Task: estimate the PBE+D3(BJ) result for Cd₃Ga₂SnO₈ (Cm, no. 8) (-2% biaxial strain in the (100) plane).
Answer: mean electron mass 0.13 m_e